{"formula": "LaAlWO6", "sg": "P312", "xc": "DFT (PBEsol)", "electron band mass [m_e]": 1.17}
{"formula": "ScAgS2", "sg": "C2, No. 5", "xc": "mBJ", "electron band mass [m_e]": 0.81}
{"formula": "Cd2Mg3ZnS6", "sg": "P1", "xc": "r2SCAN meta-GGA", "electron band mass [m_e]": 0.24}
{"formula": "ordered PbSe0.8Te0.2", "sg": "R3m, No. 160", "xc": "AM05", "electron band mass [m_e]": 0.39}